With HSE06 hybrid DFT, we obtain for Tl2MnSiTe4 (space group I-42m) a volume per atom of 32.1 A^3/atom.
With PBEsol+D3, we obtain for Cu3AsTe4 (space group Pmn2_1) (+1.5% biaxial strain in the (001) plane, other dimensions held) a density of states within about 0.4 eV of the Fermi energy of 0.522 states/eV per atom.
Calculations on Sr2Ni2Al (space group Immm) with MACE-MPA-0 (machine-learned potential) yield a ΔEf of -0.19 eV/atom.
Calculations on MgV2O5 (space group Cmcm) (+2.25% shear strain between [001] and [100]) with r2SCAN meta-GGA yield a total magnetic moment per atom of 0.25 Bohr magnetons per atom.
With r2SCAN+rVV10, we obtain for Ir3SiO8 (space group Immm) (on the lattice of Ir3RuO8) a theoretical energy band gap of 0.00 eV.
Calculations on FrNa2LiCu2P2 (space group C2/m) (at 2 GPa) with HSE06 hybrid DFT yield a theoretical energy band gap of 1.09 eV.
With WC, we obtain for SrBa2PbTe4 (space group P2/m) a volume per atom of 38.1 A^3/atom.
With HSE06 hybrid DFT, we obtain for gamma-tellurium dioxide (space group P2_12_12_1) (+1% uniaxial strain along [001]) a distance from oxygen to the furthest atom in its first coordination sphere of 2.070 Å and an average transverse strain of -0.190 %.
With r2SCAN meta-GGA, we obtain for Co3AgNi4 (space group P4/mmm) a density of states within about 0.2 eV of the Fermi energy of 0.825 states/eV per atom, a spin polarization near the Fermi level of -65.97 % and a largest atomic spin magnetic moment of 1.993 Bohr magnetons.
With GGA-PBEsol, we obtain for Li2VF6 (space group P-31m) an incompressibility of 65 GPa.
With r2SCAN meta-GGA, we obtain for LaYSbBi (space group R3m) (-1% uniaxial strain along [11-20]) a volume per atom of 33.2 A^3/atom.
Calculations on Ta2Nb7 (space group C2/m) (at 6 GPa) with HSE06 hybrid DFT yield a theoretical energy band gap of 0.00 eV.
With r2SCAN+D3(BJ), we obtain for C4H10N4S2 (space group P-1) (at 4 GPa) (remark: doubtful) an effective mass of electrons of 2.12 mₑ.
With GGA-PBEsol, we obtain for HfIrSn (space group Pnma) a volume per atom of 18.9 A^3/atom.
With GGA-PBEsol, we obtain for Ta3Nb2WC6 (space group P3m1) a density of states within about 0.4 eV of the Fermi energy of 0.364 states/eV per atom.
Calculations on ordered Hg0.2Mg0.8Se0.4Te0.6 (space group R3m) (+1.6% uniaxial strain along [11-20], other dimensions held) with HSE06 hybrid DFT yield an effective mass of electrons of 0.15 mₑ.